Computed values

We ran DFT (r2SCAN) on Li₃Mg₂Be₂Al₃S₁₀ in P2₁, monoclinic and found that its formation energy from the elements is -1.42 eV per atom.

When La₆Cu₅Sb₉ in I-4, tetragonal (no spin) is calculated with DFT (r2SCAN), the D_calc is 7.29 g/cm^3, the cohesive energy per atom is 4.12 eV per atom and the DOS at the Fermi level is 0.449 per eV per atom.

We ran DFT (r2SCAN) on W₁₈C₁₉ in P-6, hexagonal and found that its calculated VBM–CBM gap is 0.00 eV.

We ran r2SCAN+U+rVV10 on CaNi(CO₃)₂ in R-3, rhombohedral and found that its D_calc is 3.50 g/cm^3 and its decomposition energy ΔEd (compound minus competing phases) is 8 meV/atom.

We ran DFT (r2SCAN) on Sc2S3-type lutetium sesquiselenide and found that its bulk modulus K is 48 GPa.

When KLaFe2Co2As4 in P-4m2 is calculated with DFT (r2SCAN), the bulk modulus K is 51 GPa.

We ran DFT (r2SCAN) on the AlTaO₃ (001) surface in Cm, monoclinic (remark: may be polar) and found that its surface energy is 1.30 J/m^2.

We ran r2SCAN+rVV10 on In4AsP3 in Amm2 and found that its bulk modulus K is 68 GPa.